Calculated properties

At the r2SCAN level, Mg4ZnCdO6 (space group Pm, #6) (remark: doubtful) shows a reciprocal of the direction-averaged inverse hole effective mass of 1.641 m_0.